Simulation summary

Calculations on C2H4* on Ru(0001) with detailed balance with unit sticking on r²SCAN+rVV10//rev-vdW-DF2 (remark: the same calculation in rev-vdW-DF2 missed its lab check on binding energies) yield a log10 of the thermal desorption rate constant k_des in s⁻¹ at 200 °C of -1.4, a log10 of the thermal desorption rate constant k_des in s⁻¹ at 300 °C of 1.7 and a log10 of the thermal desorption rate constant k_des in s⁻¹ at 400 °C of 3.9.